At the transition-state theory on r2SCAN+rVV10 level, bis(acetylacetonato)dicarbonylruthenium adsorbed on a full inhibitor layer of bis(dimethylamino)dimethylsilane (bound by SiMe2(NMe2)2 + H* → SiC4H12N* + C2H7N; 2.1 per nm²) on amorphous SiO2 with 4.1 OH per nm² (1.45 nm² cell) (remark: not checked against measurements; one patch of a glass that a learned potential made; the slab has a lower form; with estimated vibrations) shows an Arrhenius Ea for molecular desorption at 250 °C of 0.69 eV, a log10 of the prefactor of molecular desorption in s⁻¹ at 250 °C of 18.7, a log10 of the molecular desorption rate constant in s⁻¹ at 150 °C of 10.5, a log10 of the molecular desorption rate constant in s⁻¹ at 250 °C of 12.1 and a log10 of the molecular desorption rate constant in s⁻¹ at 350 °C of 13.1.
According to LAK on r2SCAN geometries, an H atom (neighbours Zn at 1.72 Å (which has 4 O), Zn at 1.78 Å (4 O), In at 2.43 Å (5 O); nearest O at 2.49 and 2.52 Å) at interstitial H (charge 0; as H on metal; nearest metals Zn at 1.7 Å, Zn at 1.8 Å, In at 2.4 Å, Zn at 3.2 Å and In at 3.3 Å) in non-crystalline In-Zn oxide of metal composition In:Zn = 1:1 (remark: a learned potential made the glass; the structure isn't a minimum in HSE06; this form is never the stable one in HSE06) has a Fermi contact term of the ¹H hyperfine interaction of 440 MHz, a smallest-magnitude principal value of the ¹H hyperfine tensor of 439 MHz, an intermediate-magnitude principal value of the ¹H hyperfine tensor of 440 MHz and a principal hyperfine parameter Aii of ¹H (largest in magnitude) of 441 MHz.
According to scalar-relativistic LDA, the Kr + Tc system (two neutral atoms in free space) (lowest electronic state found, classical scattering by the repulsive part of the potential, by centre-of-mass energy) (remark: not checked against measurements) has a transport cross section at 100 eV of 4.71 Å², a transport cross section at 300 eV of 3.00 Å², a transport cross section at 1000 eV of 1.62 Å² and a transport cross section at 3000 eV of 0.847 Å².
At the PBE0-D3(BJ)//ωB97X-D3(BJ) level, the gas-phase dissociative electron attachment e⁻ + Htfac → CF3C(OH)CHCO + CH3⁻ (parent molecule: trifluoroacetylacetone (enol)) (remark: not checked against measurements) shows a thermochemical threshold at 0 K of 3.90 eV.
At the r2SCAN+rVV10 level, the reaction H(surface) + 1/2 Cl2(g) → Cl(surface) + 1/2 H2(g) on Si(100)(2×1)-H (one H atop each dimer atom) with 3.4 Cl per nm² substituted for H (1.18 nm² cell) (remark: this method missed its lab check on metals) shows a mean ΔE_rxn from zero up to this coverage of -1.80 eV.
At the r2SCAN+rVV10//rev-vdW-DF2 level, splitting of Si(CH3)(CHCH2)* into co-products SiCHCH2* and CH3* on the (111) face of copper (remark: not checked against measurements) shows a reaction energy with each species adsorbed separately of 0.83 eV.
At the r2SCAN with spin–orbit coupling level, ZrSi2 (space group Cmcm) (r2SCAN structure, axes c < a < b) shows a mean Fermi velocity vF of 6.83 ×10⁵ m/s.
At the optB88-vdW//rev-vdW-DF2 level, the reaction Al(CH3)* → Al* + CH3* on Al-terminated Al3Ti(110) (remark: this method puts whole depositions too far uphill) shows a reaction energy with each species adsorbed separately of 0.51 eV.